{"compound": "tetragonal BaRhAl6", "space_group": "#123", "method": "r²SCAN", "resistivity times mean free path along worst axis [×10⁻¹⁶ Ω m²]": 30.6}